First-principles data

Compound  Case  Theory  Remark  in-plane surface stress τ in the direction of the 5.13 Å cell vector (positive in tension) [N/m]  Transverse surface stress (90° to the 5.13 Å cell axis, tensile > 0) [N/m]  Magnitude of the surface stress f_xy (x along the 5.13 Å cell edge) [N/m]
unsupported (011) nanosheet comprising 8 cationic layers of m-ZrO2 (P21/c)  surface loading of 2 H2O for every 38 Å² of each face  r²SCAN+rVV10  not checked against measurements  -1.29  -0.02  0.66